CaGa2SiP4 [#121]
functional: PBEsol
E_f: -0.40 eV per atom

CdGe2Cl6 [C2/m]
functional: LDA
E_f: -1.04 eV per atom